Simulation summary

r2SCAN-L gives Sb_Se in Mg₃CdSe₄ (P4̄3m, no. 215) (1 out of 16) a total spin magnetic moment of the cell of 0.999 μ_B and a largest on-site spin moment of 0.250 μ_B.
DFT-PBEsol gives Ag_V in ilmenite-type CuVO₃ (R3̄, no. 148) (1 out of 8) a total spin magnetic moment of the cell of 4 μ_B and a largest on-site spin moment of 0.372 μ_B.
DFT-PBEsol predicts that N substituting for O (site 2 of 3) in BaV2O6 (C2/m) (1 in 36) has a total spin magnetic moment of the cell of 1 μ_B and a largest on-site spin moment of 0.599 μ_B.
DFT (LDA) predicts that neutral v_Al (4-fold site) in GaAlS₃ (P1, no. 1) (supercell of 30 atoms) has a total spin magnetic moment of the cell of 1 μ_B and a largest on-site spin moment of 0.515 μ_B.
DFT (LDA) gives Nb substituting for Co in CsCl-type CoSi (Pm-3m) (25% Nb) (remark: doubtful) a total spin magnetic moment of the cell of 0.000 μ_B and a largest on-site spin moment of 0.000 μ_B.
mTASK predicts that N_O (site 1 of 3) in SmMoO₄Cl (C2/m, no. 12) (x_N = 12.5%) has a total spin magnetic moment of the cell of 11 μ_B and a largest on-site spin moment of 4.918 μ_B.
N12 predicts that Sn_Nb (site 1 of 2) in Ta₃Nb₂V₂N₇ (P3m1, no. 156) (x_Sn = 12.5%) (remark: doubtful) has a total spin magnetic moment of the cell of 0.172 μ_B and a largest on-site spin moment of 0.016 μ_B.
DFT (LDA) predicts that neutral Hᵢ in Mg₃MoO₆ (R3̄, no. 148) (supercell of 40 atoms) has a total spin magnetic moment of the cell of 1 μ_B and a largest on-site spin moment of 0.574 μ_B.
DFT-r2SCAN predicts that neutral v_F (site 3 of 3) in Zn₃GeTe₂F₆ (C2, no. 5) (supercell of 36 atoms) has a total spin magnetic moment of the cell of 1 μ_B and a largest on-site spin moment of 0.180 μ_B.
rVV10 gives I_Se (site 5 of 5) in Zr₂Sn₃S₅Se₅ (P3m1, no. 156) (1 out of 15) (remark: doubtful) a total spin magnetic moment of the cell of 0.353 μ_B and a largest on-site spin moment of 0.061 μ_B.
rVV10 predicts that Zr_In (site 2 of 2) in InTeH (P1, no. 1) (1 out of 8) (remark: doubtful: the moment doesn't fit the electron count, so bands are partly filled on this k-mesh) has a total spin magnetic moment of the cell of 0.779 μ_B and a largest on-site spin moment of 0.286 μ_B.
EV93 predicts that In_Cd in MgCdZn₄S₆ (R3m, no. 160) (1 out of 4) (remark: doubtful: the moment doesn't fit the electron count, so bands are partly filled on this k-mesh) has a total spin magnetic moment of the cell of 0.780 μ_B and a largest on-site spin moment of 0.237 μ_B.
HISS predicts that a neutral H interstitial in CaCuF6 (R-3) (32-atom cell) has a total spin magnetic moment of the cell of 5 μ_B and a largest on-site spin moment of 1.380 μ_B.
DFT-r2SCAN gives Hf_V (site 1 of 2) in CaZrV₂O₈ (I4̄m2, no. 119) (1 out of 6) a total spin magnetic moment of the cell of 1 μ_B and a largest on-site spin moment of 0.113 μ_B.
PBE0 gives Zn_Cu in Cs₅CuO₂Te (P4/mmm, no. 123) (1 out of 4) (remark: doubtful) a total spin magnetic moment of the cell of 1 μ_B.
DFT-PBEsol gives C_N (site 3 of 3) in Ga₄N₃P (Pm, no. 6) (1 out of 12) (remark: doubtful) a total spin magnetic moment of the cell of 0.258 μ_B and a largest on-site spin moment of 0.030 μ_B.
DFT-HSE06 gives neutral v_Pt (next to 8 Pt and 4 W) in WPt₆Ni (P4/mmm, no. 123) (supercell of 32 atoms) (remark: doubtful) a total spin magnetic moment of the cell of 6.141 μ_B.
r2SCAN0 gives a neutral In-on-As antisite (site 7 of 7) in In7AlPAs7 (Pmm2) (32-atom cell) (remark: doubtful: a missing or small moment may come from starting with too little spin, or none) a total spin magnetic moment of the cell of 0.000 μ_B and a largest on-site spin moment of 0.000 μ_B.
DFT (LDA) gives neutral v_Ge in Mg₈SiGe₃ (Pm3̄m, no. 221) (supercell of 24 atoms) (remark: doubtful) a total spin magnetic moment of the cell of 0.000 μ_B.
DFT-r2SCAN gives Na_Ti in alpha-PbO2-type titanium(IV) oxide (1 out of 8) a total spin magnetic moment of the cell of 3 μ_B and a largest on-site spin moment of 0.748 μ_B.
HLE16 predicts that Ge_V in MgCo₂V₂O₈ (C2/m, no. 12) (1 out of 4) has a total spin magnetic moment of the cell of 13 μ_B and a largest on-site spin moment of 2.692 μ_B.
DFT-r2SCAN gives Zn substituting for Si (site 4 of 4) in 8H-SiC (P63mc) (3.12% Zn) (remark: doubtful: the moment doesn't fit the electron count, so bands are partly filled on this k-mesh) a total spin magnetic moment of the cell of 0.875 μ_B and a largest on-site spin moment of 0.129 μ_B.
DFT-PBEsol gives S_Cl in FrCdCl₃ (P6₃/mmc, no. 194) (1 out of 18) a total spin magnetic moment of the cell of 0.999 μ_B and a largest on-site spin moment of 0.494 μ_B.
r2SCAN+rVV10 gives Ge_B in LiCa₄B₃N₆ (Im3̄m, no. 229) (1 out of 6) a total spin magnetic moment of the cell of 1 μ_B and a largest on-site spin moment of 0.210 μ_B.